DFT results

Ge3SiO8 (space group No. 154), hydrogen at an interstitial site (H(i)) by r²SCAN with HSE06 band edges => unpaired electron count at charge +1 0.00, unpaired electron count at charge 0 1, unpaired electron count at charge -1 0.00
Ag2CdGeTe3Se (space group Cm), F on Te's site, site 4b at 0.12 0.23 0.73 by r²SCAN+rVV10 with HSE06 band edges => charge-state transition level (+/-) referenced to the VBM 0.47 eV, charge-state transition level (+/-) under the CBM 0.16 eV
CuAsO4 (space group No. 12), chlorine on the oxygen site (Cl(O)), site multiplicity 4, Wyckoff letter i, coordinates 0.15, 0, 0.59 by HSE06 (remark: further charges may be stable) => charge-state transition level (+/0) referenced to the VBM 1.02 eV, donor ionization energy (+/0) 1.13 eV
Y4ScRh5 (space group P4/mmm), (110) surface, ending in Y4ScRh5 over Y4ScRh5 by r²SCAN => workfunction 3.59 eV
orthorhombic SiS2, chromium on the silicon site (Cr(Si)), in the growth regime where the defect forms most readily by r²SCAN+rVV10 with HSE06 band edges => E_f(q = +2, EF = E_VBM) 2.18 eV, E_f(q = +1, EF = E_VBM) 1.20 eV, E_f(q = 0, EF = E_VBM) 1.61 eV, E_f(q = -1, EF = E_VBM) 3.47 eV, E_f(q = -2, EF = E_VBM) 7.55 eV
C24H28Nd2O26(001) surface (space group No. 2), outermost layer O, subsurface H and HO by r²SCAN+rVV10 (remark: 4f levels left out) => average surface stress (fxx + fyy)/2 (positive in tension) 0.0 N/m
BiTlTe2 (space group No. 166), interstitial tellurium (Te(i)) by HSE06 => charge-state transition level (2+/0) referenced to the VBM 0.00 eV, charge-state transition level (2+/0) under the CBM 0.66 eV
LaSbS2Br2 (space group No. 14), bromine antisite on the sulfur site (Br(S)), Wyck. 4e, frac. coords [0.16, 0.07, 0.81] by r²SCAN+rVV10 with HSE06 band edges => photoluminescence linewidth at 300 K for recombination of a valence-band hole with the defect in charge state 0 0.46 eV